LAK run on MoNb2N3 (P-6m2, #187) finished: density of states within about 0.4 eV of the Fermi energy = 0.301 states/eV per atom